First-principles data

r2SCAN gives YPd₃S₄ (Pm3̄n) a net magnetization of 0.00 μB/atom.

r²SCAN+rVV10 predicts that (H₃O)Ti₂O₃(HF)F₃·2H₂O (P2₁) has a net magnetization of 0.00 μB/atom.

r2SCAN gives Co₄AlSi₃ (Im3̄m) a net magnetization of 0.40 μB/atom.

r2SCAN gives Li₃NbS₄ (P4̄3m) a net magnetization of 0.00 μB/atom.